Simulation summary

Calculations on Sr3In4Ga2 in C2/m with r2SCAN+SOC (remark: doubtful: it includes the strain energy of another functional's geometry) yield a formation energy of -0.55 eV per atom.